GaMo4Se8 (001) surface (F-43m), 15.2 Å film by GGA-PBEsol -> magnetic moment 0.03 μ_B/atom
Ti3O5 (Cmcm), (001) surface, 14.9 Å film by GGA-PBEsol -> magnetic moment 0.00 μ_B/atom
Cu3Au-type PtNi3 by r²SCAN+rVV10 -> magnetic moment 0.71 μ_B/atom [measured: saturation moment per atom = 0.38 μB (Cu3Au type (L1_2), ordered, annealed, ordered; extrapolated to 0 K)]
L10 FeNi (101) surface (P4/mmm), 8.2 Å film by GGA-PBE -> magnetic moment 1.70 μ_B/atom